First-principles data

r2SCAN+rVV10 run on fluorinated beta-Ga₂O₃(010), 11.6 F/nm², top Ga atom (originally bonded to 3 F and 2 O) carrying 1 C2H5 (the surface has 1 F fewer), simulation cell with a 1.37 nm² cross-section parallel to the surface (remark: the surface is metastable, as it has a lower form) finished: atoms-in-molecules (AIM) Bader charge of Ga = 1.65 e, total ligand charge by Bader partitioning = -0.17 e, displacement of the Ga atom away from the surface = 0.13 Å, length of the shortest bond between Ga and a surface atom = 1.87 Å, number of surface bonds retained by the Ga atom = 3
r2SCAN+rVV10 run on fivefold-coordinated site on GaF₃(011̄2), top Ga atom (originally bonded to 5 F) carrying 1 Me2amd (the surface has 1 F fewer; Me2amd = N,N'-dimethylacetamidinate), simulation cell with a 2.01 nm² cross-section parallel to the surface finished: atoms-in-molecules (AIM) Bader charge of Ga = 2.15 e, total ligand charge by Bader partitioning = -0.37 e, displacement of the Ga atom away from the surface = 0.31 Å, length of the shortest bond between Ga and a surface atom = 1.90 Å, number of surface bonds retained by the Ga atom = 5